First-principles data

At the transition-state theory on rev-vdW-DF2//r²SCAN+rVV10 level, the reaction MoCl5 → MoCl4* + Cl* at a full inhibitor layer of trimethoxy(propyl)silane (bound by Si(nPr)(OMe)3 → SiC5H13O2* + CH2O* + ½ H2; 2.0 per nm²) on clean (110) surface of molybdenum (1.54 nm² surface unit cell, gas-phase pressure of 10 Pa) (remark: not checked against measurements; an upper limit; the inhibitors move aside, over an unknown barrier; with estimated vibrations) shows a log10 of the reaction probability at 400 °C of 0.0. At the transition-state theory with Eckart tunneling on ωB97M-V//ωB97X-D3(BJ) level, the gas-phase reaction between SiH3Cl and atomic H yielding SiH3 and HCl by abstraction (remark: a lower saddle may exist) shows a log10 of the reaction efficiency k/k_coll at 100 °C in the high-pressure limit of -13.7, a log10 of the reaction efficiency k/k_coll at 200 °C in the high-pressure limit of -11.2, a log10 of the reaction efficiency k/k_coll at 300 °C in the high-pressure limit of -9.5 and a log10 of the reaction efficiency k/k_coll at 400 °C in the high-pressure limit of -8.4. At the transition-state theory on r²SCAN+rVV10 level, the reaction HexSH → C6H13S* + H* (by S-H scission; HexSH = hexanethiol) on bare W(110) (1.13 nm² cell, gas at 10 Pa) (remark: this method missed its lab check on sticking probabilities; an upper limit; no saddle was found) shows a log10 of the reaction probability at 250 °C of 0.0. At the transition-state theory with Eckart tunneling on ωB97M-V//ωB97X-D3(BJ) level, the gas-phase abstraction Ru(CH2CHCHCH2)(PhEt) + Cl → Ru(cyclo[C(CHCH3)CHCHCHCHCH])(CH2CHCHCH2) + HCl (PhEt: ethylbenzene) (remark: not checked against measurements; in ωB97M-V at 300 °C it's limited by collisions, so only an upper bound; overstated, as the saddle lies below the reactants; the pair may be trapped as a complex) shows a log10 of the reaction efficiency k/k_coll at 100 °C in the high-pressure limit of 0.0, a log10 of the reaction efficiency k/k_coll at 200 °C in the high-pressure limit of 0.0, a log10 of the reaction efficiency k/k_coll at 300 °C in the high-pressure limit of 0.0 and a log10 of the reaction efficiency k/k_coll at 400 °C in the high-pressure limit of 0.0. At the transition-state theory on rev-vdW-DF2//r²SCAN+rVV10 level, the reaction [Cl]* + Ru(EtCp)2 → EtCp* + [Cl]Ru(EtCp) (Ru(EtCp)2 = bis(ethylcyclopentadienyl)ruthenium) at a full inhibitor layer of dichlorodimethylsilane (bound by SiMe2Cl2 → SiC2H6Cl* + Cl*; 1.7 per nm²) on pristine (100) surface of TiN (1.78 nm² surface unit cell, gas-phase pressure of 10 Pa) (remark: not checked against measurements; no saddle was found; the products lie above the transition state; with estimated vibrations) shows a log10 of the reaction probability at 250 °C of -31.2. According to transition-state theory with Eckart tunneling on ωB97M-V//ωB97X-D3(BJ), the gas-phase abstraction GeCl4 + CH3 → GeCl3 + CH3Cl has a log10 of the reaction efficiency k/k_coll at 100 °C in the high-pressure limit of -13.5, a log10 of the reaction efficiency k/k_coll at 200 °C in the high-pressure limit of -11.4, a log10 of the reaction efficiency k/k_coll at 300 °C in the high-pressure limit of -10.0 and a log10 of the reaction efficiency k/k_coll at 400 °C in the high-pressure limit of -9.1. According to transition-state theory on r²SCAN+rVV10, the reaction O-H* + Hf(NMe2)4 → O-Hf(NMe2)3* + HNMe2 (Hf(NMe2)4 = tetrakis(dimethylamido)hafnium) at a full inhibitor layer of aniline (bound by aniline + OH* → C6H6N* + H2O; 2.3 per nm²), less one molecule per cell, on hydroxylated m-ZrO2(-111) with 4.5 × 10¹⁴ bridging OH/cm² (1.33 nm² surface unit cell, gas-phase pressure of 10 Pa) (remark: not checked against measurements; other bonds change too; with estimated vibrations) has a log10 of the reaction probability at 250 °C of 0.0. According to transition-state theory with Eckart tunneling on ωB97M-V//ωB97X-D3(BJ), the ligand redistribution PtCl2(CO)2(g) + SiH2I2(g) → PtClI(CO)2(g) + SiH2ClI(g) (remark: not checked against measurements) has a log10 of the reaction efficiency k/k_coll at 100 °C in the high-pressure limit of -16.1, a log10 of the reaction efficiency k/k_coll at 200 °C in the high-pressure limit of -13.9, a log10 of the reaction efficiency k/k_coll at 300 °C in the high-pressure limit of -12.5 and a log10 of the reaction efficiency k/k_coll at 400 °C in the high-pressure limit of -11.5.